Calculated properties

monoclinic Sn$_3$S$_4$Se$_2$ (C2/m, No. 12) | SevenNet-0+D3(BJ) (machine-learned potential) | E$_{form}$: -0.5 eV/atom
orthorhombic RuIrPtNiAl$_4$ (Pmmm, No. 47) | PET-OMat-S (machine-learned potential) | E$_{form}$: -0.8 eV/atom
trigonal Si$_3$As$_4$ (P31c, No. 159) | PW91 (remark: doubtful: it includes the strain energy of another functional's geometry) | E$_{form}$: 0.1 eV/atom
monoclinic ordered Sc$_{0.6}$In$_{0.4}$N (C2/m, No. 12) | GGA-PBEsol | E$_{form}$: -1.2 eV/atom